DFT results

* ordered Hf0.5Ti0.5V2H4 (space group I-4): LAK (remark: doubtful: it includes the strain energy of another functional's geometry) energy of mixing from HfV2H4 and TiV2H4 in the I41/a structure 1.659 meV/atom